Simulation summary

| Formula | System | Theory | Remark | Dissociation energy D_0 [eV] |
|---|---|---|---|---|
| gas-phase dissociation SiMe2(nBu)⁻ → SiMe(nBu) + CH3⁻ | - | ωB97M-V//ωB97X-D3(BJ) | not checked against measurements | 3.56 |
| gas-phase dissociation MoO2Cl(OtBu)⁺ → MoO2(OtBu) + Cl⁺ | - | ωB97M-V//ωB97X-D3(BJ) | not checked against measurements | 7.18 |
| gas-phase dissociation GaMe2(OAc)⁻ (rearranged) → GaMe2⁻ + OAc | - | ωB97M-V//ωB97X-D3(BJ) | not checked against measurements; the ion is at best metastable | 3.90 |
| gas-phase dissociation MoMeCl⁺ → MoMe + Cl⁺ | - | ωB97M-V//ωB97X-D3(BJ) | not checked against measurements | 9.11 |
| the gas-phase dissociation ZrCl2Br2⁻ → ZrCl2Br + Br⁻ | - | ωB97M-V//ωB97X-D3(BJ) | not checked against measurements | 2.67 |
| gas-phase dissociation GeCl3(acac)⁺ (rearranged) → GeCl2(acac) + Cl⁺ | acac: acetylacetonato | ωB97M-V//ωB97X-D3(BJ) | not checked against measurements | 7.50 |
| gas-phase dissociation BCl2(OtBu)⁺ → BCl(OtBu) + Cl⁺ | - | ωB97M-V//ωB97X-D3(BJ) | not checked against measurements | 8.03 |
| RuF2⁻ + H dissociation channel of isolated RuHF2⁻ | - | ωB97M-V//ωB97X-D3(BJ) | not checked against measurements | 2.32 |
| gas-phase dissociation AsH2(OiPr)⁻ → AsH(OiPr) + H⁻ | - | ωB97M-V//ωB97X-D3(BJ) | not checked against measurements; the ion is at best metastable | 1.82 |
| gas-phase dissociation InH3(NCMe)⁻ (in loosely held pieces) → InH3⁻ + MeCN | NCMe: acetonitrile | ωB97M-V//ωB97X-D3(BJ) | not checked against measurements | 0.46 |
| loss of a neutral H atom from gaseous OsH⁻ to give Os⁻ | - | ωB97M-V//ωB97X-D3(BJ) | not checked against measurements; a ground state's spin is unsure | 2.60 |
| gas-phase fragmentation of the loose ion–neutral complex GeF4(OH2)⁻ to F⁻ + GeF3(OH2) | - | ωB97M-V//ωB97X-D3(BJ) | not checked against measurements | 3.47 |
| gas-phase dissociation BH(NMe2)2⁺ → BH(NMe2) + NMe2⁺ | - | ωB97M-V//ωB97X-D3(BJ) | not checked against measurements; a ground state's spin is unsure; the ion is taken intact, though it has a lower isomer | 5.96 |
| gas-phase dissociation GaMe(OH)⁺ → Ga(OH)⁺ + CH3 | - | ωB97M-V//ωB97X-D3(BJ) | not checked against measurements | 3.79 |
| reaction TaFCl3⁺(g) → TaCl3(g) + F⁺(g) | - | ωB97M-V//ωB97X-D3(BJ) | not checked against measurements; a ground state's spin is unsure; spin-contaminated | 15.90 |
| gas-phase dissociation FeCpMe(CO)⁺ → FeCp(CO)⁺ + CH3 | - | ωB97M-V//ωB97X-D3(BJ) | not checked against measurements; a ground state's spin is unsure | 1.67 |
| the gas-phase dissociation SnFCl3⁺ → SnFCl2 + Cl⁺ | - | ωB97M-V//ωB97X-D3(BJ) | not checked against measurements | 4.97 |
| gas-phase process BF3(OH2)⁻ → BF3⁻ + H2O (parent anion made up of loosely bound fragments) | - | ωB97M-V//ωB97X-D3(BJ) | not checked against measurements | 0.97 |
| dissociation of La(SH)2⁺ into La(SH)⁺ and SH in the gas phase | - | ωB97M-V//ωB97X-D3(BJ) | not checked against measurements | 3.78 |
| NH2 neutral loss (IrF(NH2)⁻ → IrF⁻, gas phase) | - | ωB97M-V//ωB97X-D3(BJ) | not checked against measurements | 3.91 |
| reaction TaCl4⁺(g) → TaCl3(g) + Cl⁺(g) | - | ωB97M-V//ωB97X-D3(BJ) | not checked against measurements; a ground state's spin is unsure; spin-contaminated | 10.00 |
| dissociation of MnCl⁺ into Mn and Cl⁺ in the gas phase | - | ωB97M-V//ωB97X-D3(BJ) | not checked against measurements | 8.56 |
| the gas-phase dissociation MoCl3(OMe)⁻ → MoCl3⁻ + OCH3 | - | ωB97M-V//ωB97X-D3(BJ) | not checked against measurements | 3.14 |
| the gas-phase dissociation SiHEt3⁺ → SiEt3⁺ + H | - | ωB97M-V//ωB97X-D3(BJ) | not checked against measurements | 0.98 |